Q: What does HSE06 (partly with r2SCAN force constants) + T-matrix and Boltzmann transport give for P on As's site in zinc-blende GaAs in F-43m (neutral) (remark: the same calculation in r2SCAN missed its lab check)?
A: The threshold defect concentration (lowering the lattice thermal conductivity at 300 K by 10%) is 7.6e+19 cm⁻³.

Q: What does PBE0-D3(BJ)//ωB97X-D3(BJ) give for the gas-phase abstraction Pt(MeCp)(CH3)3 + Cl → Pt(MeCp)(CH2)(CH3)2 + HCl (remark: the same calculation in ωB97M-V missed its lab check on transition metals' reaction enthalpies)?
A: The reaction enthalpy at 298 K is -20.8 kJ/mol.

Q: What does PBEsol give for monoclinic (P21/c) Hf0.5Zr0.5O2 with In on 12.5% of the cation sites and Ta on 12.5% of the cation sites (stress-free, one quasi-random Hf12Zr12In4Ta4O64 cell) (remark: not checked against measurements)?
A: The mean optical permittivity is 5.22.

Task: estimate the PBE0-D3(BJ) result for the gas-phase reaction Sc(N(CH3)2)3 → Sc(CH3NCH2)(N(CH3)2) + HN(CH3)2 (remark: not checked against measurements).
Answer: reaction enthalpy at 298 K 245.1 kJ/mol and reaction entropy at 298 K and 1 bar 174 J/(mol K)

Task: estimate the transition-state theory on rev-vdW-DF2//r2SCAN+rVV10 result for the reaction CoCp(CO)2 → Co(C5H5)(CO)* + CO* (CoCp(CO)2 = dicarbonyl(cyclopentadienyl)cobalt) on clean (110) surface of tungsten (supercell area 1.13 nm², p_gas = 10 Pa) (remark: this method missed its lab check on sticking probabilities; an upper limit; no saddle was found).
Answer: log10 of the reaction probability per collision (250 °C) 0.0

Q: What does ωB97M-V/SMD//B3LYP-D4 give for the fifth transition state in the aqueous cleavage of the Si-O bond of SiF3-OSi(OH)3 (a cluster model of SiO2) by NH3 (3 further explicit waters, etchant at 1 mol/L, associative path; at this point: Si-O breaks)?
A: The Si-O Wiberg bond order (bond to the leaving group) is 0.11, the intrinsic atomic orbital charge on the central Si is 1.99 e and the intrinsic atomic orbital charge on the leaving O is -0.90 e.

Task: estimate the HSE06 result for polar orthorhombic (Pca21) ZrO2 with Si on 12.5% of the cation sites, with the dopants filling adjacent cation planes in turn, normal to the polar phase's a axis (stress-free, Zr28Si4O64 cell) (remark: not checked against measurements).
Answer: mean optical permittivity 4.55

Task: estimate the r²SCAN result for an O atom (bonded to 1 In and 3 Zn; 3.65 Å from the defect) at interstitial H (charge -1; as a hydroxyl; nearest metals In at 2.3 Å, Zn at 2.4 Å, Zn at 2.5 Å, Zn at 2.5 Å and Zn at 2.6 Å) in a-InZnO (In:Zn = 1:5) (remark: such values missed their lab check; a learned potential made the glass; metals trap two of the electrons, and in HSE06 such forms are almost never as stable as charge +1).
Answer: quadrupole coupling C_Q of ¹⁷O -2.45 MHz and field-gradient asymmetry η 0.78

Task: estimate the PBEsol result for the band of the C-C stretch of CH bonded to two C (mixed with the skeletal bend at CH bonded to two C; bend of CH bonded to two C; the 4th highest in wavenumber of 4 such; one mode per cell) at the reacting site after the step O-H* + SiPh(OMe)3 → O-SiPh(OMe)2* + MeOH on alpha-cristobalite SiO2 (101) surface carrying 4.9 × 10¹⁴ single silanols/cm² (cell area 1.6 nm²) (remark: not checked against measurements; the product may have lower forms).
Answer: infrared intensity (per cell, field normal to the surface) 0.6 km/mol

Q: What does PBEsol give for RhBe in Pm-3m (remark: not checked against measurements)?
A: The Fermi surface area summed over both spins is 58.4 Å⁻², the mean Fermi velocity is 8.11 ×10⁵ m/s and the density of states at the Fermi level is 0.706 states/(eV atom).

Q: What does PBE0-D3(BJ)//ωB97X-D3(BJ) give for the gas-phase electron–ReO3H collision process yielding the ReO2H⁺ fragment ion, a neutral O atom and 2 free electrons (remark: not checked against measurements)?
A: The thermochemical threshold energy at 0 K is 15.96 eV.

Q: What does HSE06 give for In at an interstitial site (In_i) in baddeleyite-type hafnia (lowest-energy state along the hop path) (remark: a rival form or path lies close; not checked against measurements)?
A: The lowest principal value of the elastic dipole (positive if it expands the crystal) (charge +1, Fermi level at the valence band top) is 11.9 eV, the middle principal value of the elastic dipole (positive if it expands the crystal) (charge +1, Fermi level at the valence band top) is 22.9 eV and the highest principal value of the elastic dipole (positive if it expands the crystal) (charge +1, Fermi level at the valence band top) is 29.8 eV.

Task: estimate the HSE06 on r2SCAN geometries result for an H atom (neighbours Zn at 1.82 Å (which has 4 O), In at 2.01 Å (5 O), In at 2.37 Å (5 O); nearest O at 2.34 and 2.50 Å) at interstitial H (charge -1; as H on metal; nearest metals Zn at 1.8 Å, In at 2.0 Å, In at 2.4 Å, Ga at 2.7 Å and Ga at 2.7 Å) in a-InGaZnO4 model prepared by cooling at 3 K/ps (remark: such values missed their lab check, which had only other elements; a learned potential made the glass; usually not the lowest form at this charge).
Answer: quadrupole coupling C_Q of ²H 0.038 MHz and field-gradient asymmetry η 0.23

Task: estimate the ωB97X-D3(BJ) result for gaseous RhCp(PF3)⁺ (doublet, cation of: (cyclopentadienyl)(trifluorophosphine)rhodium).
Answer: zero-point energy 2.614 eV

Q: What does r2SCAN-D4/SMD//B3LYP-D4 with no outer waters give for the aqueous conversion of [Sr(C2O4)(H2O)6] (square antiprismatic, singlet, ligand bound by 2 carboxyl O) to [Sr(C2O4)(H2O)6] (capped octahedral, singlet, ligand bound by 1 carboxyl O) (ligand, in any protonation state: oxalate) (remark: not checked against measurements)?
A: The standard Gibbs energy change at 25 °C is 7.3 kJ/mol.

Q: What does RPBE//rev-vdW-DF2 give for Ti(CH3C(CH2)CH3)I3 adsorbed on Al-terminated γ-TiAl(110) (remark: the same calculation in rev-vdW-DF2 missed its lab check; some starts fell apart, so it may be short-lived)?
A: The formation energy (against Ti(s), CH4(g), HI(g) and H2(g)) is 0.04 eV.

Q: What does r2SCAN+rVV10//rev-vdW-DF2 give for BHBr2 adsorbed on Mo(111) (remark: the same calculation in rev-vdW-DF2 missed its lab check)?
A: The adsorption energy (negative if bound) is -3.21 eV and the formation energy (against HBr(g), BH3(g) and H2(g)) is -4.77 eV.

Q: What does ωB97M-V//ωB97X-D3(BJ) give for the gas-phase dissociation Ti(NMe2)(OH)⁻ → Ti(OH)⁻ + NMe2 (remark: not checked against measurements)?
A: The dissociation energy at 0 K is 3.17 eV.

Q: What does ωB97M-V//ωB97X-D3(BJ) give for dissociative electron attachment to gas-phase CH3F yielding CH2F⁻ + H (remark: not checked against measurements)?
A: The thermochemical threshold energy at 0 K is 4.05 eV.

Q: What does B2GP-PLYP-D3(BJ)//ωB97X-D3(BJ) give for the gas-phase dissociation MoPhF5 → MoPhF4 + F (remark: not checked against measurements)?
A: The bond dissociation energy at 0 K is 3.03 eV.

Q: What does HSE06 ΔSCF on r2SCAN geometries give for F on O's site next to a vacancy of Ti in anatase TiO2 in I41/amd (charge -3, atom: Ti with 5 O at 1.81 to 2.15 Å and 1 F at 1.97 Å, 2.0 Å from the defect) (remark: such values missed their lab check, which had only other elements)?
A: The core-level Ti 2p binding-energy shift (relative to the perfect crystal) is -0.35 eV.

Q: What does LDA give for a (110) superlattice of rutile TiO2 and SnO2 (1 and 3 cation planes in turn, stress-free, space group Pm, the ideal rutile cell's axes a ≤ b, single domain at 0 K and fixed strain) (remark: the same calculation in r2SCAN+rVV10 missed its lab check; undoped rutile TiO2 comes out much too soft)?
A: The mean static permittivity is 28.6, the static permittivity normal to the layers is 16.4, the static permittivity along a is 17.2, the static permittivity along b is 17.2 and the static permittivity along c is 51.5.

Q: What does r2SCAN+rVV10 give for polar orthorhombic (Pca21) ZrO2 with Y on 6.25% of the cation sites and Nb on 6.25% of the cation sites ((001) film, -2% epitaxial strain, one Zr28Y2Nb2O64 SQS supercell)?
A: The mean Born effective charge of Y is 4.05 e, the mean Born effective charge of Zr is 5.40 e, the mean Born effective charge of Nb is 6.28 e and the mean Born effective charge of O is -2.68 e.

Task: estimate the r2SCAN+rVV10 result for a Si₂O≡Si• centre near the interface of SiO2 on Si0.75Ge0.25(001) pseudomorphically strained to Si (0.7 Å into the Si0.75Ge0.25 from interface 2, total charge 0, reaction: Si-H + H′2 → Si-H′ + HH′) (remark: one path at one site in one model; the same calculation in HSE06 missed its lab check).
Answer: forward barrier 1.47 eV

Task: estimate the r²SCAN result for substitutional F at the O site in a-InGaZnO with In:Ga:Zn = 1:4:1 (O site originally coordinated by two Ga at 1.81 and 1.91 Å and one In at 2.12 Å) (remark: a learned potential made the glass; not checked against measurements; one site in one model; in a larger cell the conduction band may take its electrons).
Answer: transition level below conduction band (+1/-1) -1.01 eV

Q: What does ωB97M-V/C-PCM//B3LYP-D4 give for Si nitride Si-N bond cleavage by HF2⁻ (Si(OH)3-NH2 cluster, aqueous phase) (plus 3 explicit H2O, etchant conc. 1 M, proceeding associatively) (remark: this method missed its lab check; the change with temperature is unreliable; ωB97M-V's Si-N barriers are far below those from measured etch rates)?
A: The log10 of the Eyring rate per bond in s⁻¹ (80 °C, 1 mol/L of etchant) is 5.6.

Task: estimate the PBEsol result for lanthana (La2O3) in P-3m1, no. 164 (A-type structure, in tension along [10-10], other stresses relaxed) (remark: the same calculation in r2SCAN missed its lab check).
Answer: ideal tensile strength (first peak of the true stress) 12.1 GPa

Q: What does r2SCAN+rVV10 give for a t-ZrO2 (101) slab in vacuum (P42/nmc, 5 cation layers) (indices for (a, b, c) = (3.6, 3.6, 5.2) Å, 5 H2O(ads) per 45 Å² on each side) (remark: not checked against measurements; some molecules are loosely bound and turn easily; sensitive to the arrangement of H)?
A: The mean bond length of OH bound to 3 cations (at the face with the lower vacuum level) is 2.36 Å, the mean Bader charge of OH bound to 3 cations (at the face with the lower vacuum level) is -0.72 e, the mean Bader charge of H2O bound to no cations (at the face with the lower vacuum level) is -0.01 e, the mean bond length of H2O bound to 1 cation (at the face with the lower vacuum level) is 2.49 Å and the mean Bader charge of H2O bound to 1 cation (at the face with the lower vacuum level) is -0.02 e.

Q: What does r2SCAN+rVV10 give for the reaction W(CO)6 → W(CO)5* + CO on a-Si3N4 with 4.3 NH2/nm² and 4.3 NH/nm² (1.16 nm² supercell) (remark: one patch of a glass that a learned potential made; the slab has a lower form)?
A: The W-N distance at the transition state (a bond that the reaction forms) is 2.79 Å, the W-C distance at the transition state (a bond that the reaction breaks) is 2.59 Å, the lower bound on the transition state's imaginary frequency is 140 cm-1 and the zero-point correction to the transition-state energy (relative to the separated reactants) is 0.00 eV.

Q: What does rev-vdW-DF2 give for an ordered monolayer of the thiol C8H18S (R-SH → RS* + ½ H2, R = octyl) on pristine (111) facet of Cu (Γ = 4.55 molecules nm⁻², 1/cell) (remark: this kind of calculation missed its lab check; without the metal adatoms that real thiolates bind; such tilts were far too large)?
A: The tilt of the tails from the surface normal is 37 degrees.

Q: What does PBE0-D3(BJ)//ωB97X-D3(BJ) give for ion-pair production in the gas phase (e + BH3(OH2) → BH2(OH2)⁺ + H⁻ + e) (remark: not checked against measurements)?
A: The thermochemical threshold energy at 0 K is 9.34 eV.

Q: What does HISS give for oxygen vacancy near the Al2O3/Al0.25Ga0.75N(0001) interface (1.7 Å deep in a-Al2O3 on N-face Al0.25Ga0.75N (000-1), interface 2, 3 Al neighbours, Fermi level at the Al0.25Ga0.75N valence-band maximum, chemical potential from the O2 molecule) (remark: one site in one model; the defect moves or rebonds away from this site; not checked against measurements)?
A: The formation energy (charge 0) is 6.57 eV.